rev-vdW-DF2//r²SCAN+rVV10 run on AlN(0001) with 0.75 ML NH2 + 0.25 ML NH3 on the surface Al atoms, reaction NH2* + AcOH → OAc* + NH3 (AcOH = acetic acid), simulation cell cross-section 1.00 nm² (remark: r2SCAN+rVV10 missed its lab check on barriers; a lower path may exist; the polar slab has an unscreened field) finished: activation barrier (from the adsorbed state) = 2.86 eV, transition-state energy (relative to the separated reactants) = 2.32 eV, largest barrier from a minimum on the path itself = 2.98 eV
ωB97M-V/C-PCM//B3LYP-D4 run on Ga–P bond-breaking reaction of the GaP model cluster Ga(OH)2(H2O)-PH2 with AcOH in water, 3 additional explicit H₂O, etchant at 1 mol L⁻¹, path starting with binding of the new group at the metal center (remark: this method missed its lab check; the change with temperature is unreliable; the metal has fewer neighbors than in many solids, so may react far more easily than its film; the metal may hold too few waters; ωB97M-V's barriers on metals are below measured ones) finished: log10 of the Eyring rate per bond in s⁻¹ (80 °C, 1 mol/L of etchant) = 2.0
r2SCAN run on Si (Fd-3m), Fe on Si's site at the Frank partial of interstitial type, Burgers vector 1/3⟨111⟩, line along ⟨110⟩, fault plane (111), core structure: 5/7 ring, with every atom fourfold, one defect per 15.4 Å of line (remark: not checked against measurements) finished: transition level above the bulk valence band (+1/0, in the bulk) = 0.07 eV, transition level above the bulk valence band (0/-1, in the bulk) = 0.34 eV
r²SCAN-D4//ωB97X-D3(BJ) run on reactant complex of the gas-phase protolysis MoO2Br2 + (CH3)2NNH2 → MoO2(CH3N(CH3)NH)Br + HBr, multiplicity = 1 (remark: not checked against measurements) finished: enthalpy at 298 K relative to the separated reactants = -82.0 kJ/mol
r2SCAN run on Zn+Ti co-substituted GaN in the zinc blende structure (cation site fractions: Zn 8.33%, Ti 8.33%), fully relaxed, single Ga40Zn4Ti4N48 SQS (remark: not checked against measurements) finished: energy relative to the wurtzite phase = 0.4 meV per formula unit
RPBE//rev-vdW-DF2 run on dissociation of Rh(CO)4* into Rh(CO)3* and CO* on the Rh(111) surface precovered with CO at 4.0 nm⁻², cell cross-section 1.01 nm^2 (remark: a ligand is bound by another atom than usual) finished: activation barrier from the adsorbed reactant = 0.01 eV
r2SCAN run on amorphous InGaZnO4 (cooled at 3 K/ps), Ga atom (bonded to 4 O; 2.79 Å from the defect) at interstitial H (charge -1; as a hydroxyl; nearest metals Ga at 2.4 Å, Ga at 2.5 Å, Zn at 2.5 Å, Ga at 2.8 Å and In at 2.8 Å) (remark: such values missed their lab check; a learned potential made the glass; the structure isn't a minimum in HSE06; metals trap two of the electrons, and in HSE06 such forms are almost never as stable as charge +1; includes a lasting rearrangement of the glass) finished: quadrupole coupling C_Q of ⁷¹Ga = -18.7 MHz, field-gradient asymmetry η = 0.74
r²SCAN on HSE06 geometries run on BN (F-43m), interstitial B, charge +2, spin 1/2, about C3v symmetry, nucleus: N with 4 B at 1.57 Å, 2.26 Å from the atom with the most spin (remark: this charge is never the stable one; in a test radical the isotropic part was over 25% off the all-electron value) finished: isotropic ¹⁴N hyperfine coupling a = 17.7 MHz, axial ¹⁴N hyperfine coupling b (A∥ = a + 2b) = 0.48 MHz